CCSD(T)//ωB97X-D3(BJ) run on IrCl⁻ + Br dissociation channel of electron attachment to an isolated IrClBr molecule (remark: not checked against measurements; a ground state's spin is unsure) finished: thermodynamic threshold (T = 0 K) = 1.46 eV
r2SCAN ΔSCF on r2SCAN+rVV10 geometries run on hydroxylated wurtzite ZnO(0001) (5.6 bridging OH/nm²), surface Zn atom (bonded to 3 O, and to O of the adsorbate; 1.4 Å below the adsorbate-free surface's top heavy atom) beside the adsorbed product of the step OH* + CF3COOH → O2CCF3* + H2O, surface coverage 0.92 nm⁻² (remark: its lab check passed, but had no case like this; the slab has an unscreened polarization field; the slab's own field lowers the top's lines by roughly 0.2 eV against the substrate's; its calibration, in a metal, may not carry over; the product may have lower forms) finished: Zn 2p3/2 core-level binding energy (CLBE, from the surface's pre-adsorption vacuum level, aligned to one measured peak) = 1024.23 eV
transition-state theory on rev-vdW-DF2//r2SCAN+rVV10 run on amorphous TiO₂ with 4.1×10¹⁴ OH/cm², tetrakis(dimethylamido)hafnium adsorbed on a full inhibitor layer of acetylacetone (enol) (bound by Hacac + OH* → C5H7O2* + H2O; 2.0 per nm²), less one molecule per cell,, 10 Pa gas pressure, 1.46 nm² cell (remark: not checked against measurements; one patch of a glass that a learned potential made; with estimated vibrations) finished: log10 θeq of the intact molecule at 250 °C, neglecting reactions = -6.3
r2SCAN-D4//ωB97X-D3(BJ) run on the gas-phase dissociative ionization e⁻ + Sn(OH)3 → Sn(OH)2⁺ + OH + 2 e⁻ (remark: not checked against measurements) finished: thermodynamic threshold (T = 0 K) = 11.14 eV
HSE06 on r2SCAN geometries run on amorphous-phase InGaZnO₄, O atom (bonded to 1 In, 1 Ga and 1 Zn; 3.21 Å from the defect) at interstitial H (charge +1; as a hydroxyl; nearest metals Zn at 2.4 Å, Zn at 2.5 Å, Zn at 2.6 Å, In at 2.7 Å and Zn at 2.9 Å) (remark: such values missed their lab check; a learned potential made the glass; includes a lasting rearrangement of the glass; the sign means little, as η is near 1) finished: ¹⁷O quadrupole coupling C_Q (eQV_zz/h) = -2.84 MHz
DFT-HSE06 run on 4H-SiC, interstitial cobalt, μ_tot(q = +1) = 2 μB, μ_tot(q = 0) = 1 μB, q = 0 in a metastable atomic configuration (remark: one charge is never the lowest (negative U); a lower electronic state was found; such values missed their lab check) finished: reorganization energy in charge state +1, from the optimized geometry of charge state 0 = 1.11 eV, reorganization energy in charge state 0, from the optimized geometry of charge state +1 = 0.94 eV
HSE06 (relaxed in HSE06) run on N on O's site in amorphous In2O3, at an O site originally bonded to In at 2.09 Å, In at 2.14 Å, In at 2.21 Å, In at 2.27 Å (remark: a learned potential made the glass; not checked against measurements, and a related check on crystals missed; one site in one model) finished: donor ionization energy (+/0) = -0.04 eV, (0/−) thermodynamic transition level below the conduction band edge = 0.74 eV, (+/−) thermodynamic transition level above the valence band edge = 1.79 eV, (+/0) thermodynamic transition level above the valence band edge = 2.19 eV, acceptor ionization energy (0/−) = 1.40 eV
DFT-r2SCAN run on β-Si₃N₄ (P6₃/m), hydrogen–oxygen complex (Hᵢ–Oᵢ), charge +1, C1 symmetry, local vibrational mode: the highest of 2, mainly a stretch of O-H finished: mode kinetic energy fraction on the defect H = 0.94, mode kinetic energy fraction on the defect O = 0.06, tilt of the defect H atom's oscillation direction away from the c-axis = 33 °